Calculated properties

PBEsol run on L12 TaCo3 in Pm-3m, Cr substituting for Co, 1 in 24 (remark: doubtful) finished: total spin magnetic moment of the cell = 1.611 Bohr magnetons
rVV10 run on InGa₂AlSe₄ in P3m1, no. 156, Hg substituting for Al (next to 1 In and 3 Se), 1 in 6 (remark: doubtful) finished: total spin magnetic moment of the cell = 0.088 Bohr magnetons, maximum spin magnetic moment on a single atom = 0.007 Bohr magnetons
HSE06 run on (101) Ag₂Zn₂Sn surface in P4/mbm, no. 127, 10.7 Å film finished: workfunction = 4.13 eV
MS-PBEl run on Mg2Cd3S4Se in R3m, (11-20) surface, 4.1 Å film finished: electron affinity χ = 3.30 eV
r2SCAN run on BaPtGa2 in R-3m finished: density of states within about 0.4 eV of the Fermi energy = 0.650 states/eV per atom
r²SCAN+rVV10 run on Ge3Sb2Se2Te4 in Cm, neutral Sb-on-Se antisite (site 1 of 2), 33-atom cell, from the pure elements finished: E_f = 0.63 eV
HSE06 run on CaZn2GaSi, (100) film, about 8 Å thick (on the ordered crystal's own axes), with Ba for the outermost Ca finished: calculated band gap = 0.00 eV
PBEsol run on (010) Ag₃Cd₂BiO₆ surface in C2/m, no. 12, 10.1 Å film (remark: doubtful) finished: workfunction = 5.11 eV
MS1 run on TiSn₄S₉Se in P1, no. 1, neutral Sn antisite on the S site (site 9 of 9), 30-atom cell finished: calculated largest gap near E_F = 0.452 eV, calculated E_gap (HOMO-LUMO) = 0.196 eV
SevenNet-0 (machine-learned potential) run on MnIrCoAl in F-43m, no. 216 finished: lowest optical-branch frequency at the BZ center (negative for an imaginary mode) = 118.2 cm-1
optB88-vdW run on (001) BaAg₂HfSe₄ surface in I222, no. 23, 4.2 Å film finished: calculated band gap = 2.31 eV
PBEsol+DMFT run on yuanjiangite (AuSn), Ti substituting for Sn, 1 in 16 finished: long-time d-shell moment in the paramagnet (maximum over sites) = 0.974 Bohr magnetons, maximum equal-time d-shell moment = 1.812 Bohr magnetons
PBEsol run on (10-11) Ca₂SF₂ surface in P-3m1, no. 164, 9.0 Å film finished: calculated E_g^dir = 1.118 eV
PBEsol+DMFT run on MoP, (110) slab, about 8 Å thick finished: long-time d-shell moment in the paramagnet (maximum over sites) = 0.526 Bohr magnetons, maximum equal-time d-shell moment = 1.881 Bohr magnetons, quasiparticle mass enhancement = 1.307
LDA+SOC run on (10-11) Co₃Ge₂ surface in R-3m, no. 166, 4.2 Å film finished: net magnetization = 0.56 Bohr magnetons per atom
r2SCAN run on (010) Mg₅Rh₆Si surface in Cmmm, no. 65, 12.9 Å film finished: calculated band gap = 0.00 eV